| compound | case | method | remark | sodium–silicon separation (2 closest Si atoms neighbouring Na or its initial position) [angstrom] | Na–Si distance (3rd to 4th nearest Si among the neighbors of Na and of its initial site) [angstrom] |
|---|---|---|---|---|---|
| 3C-SiC | Na on the C site, charge state +2, 1 unpaired electron, off-center Na | DFT-PBEsol | its small supercell probably lowers the symmetry; from a small supercell, whose images affect the defect strongly | 2.30 | 2.63 |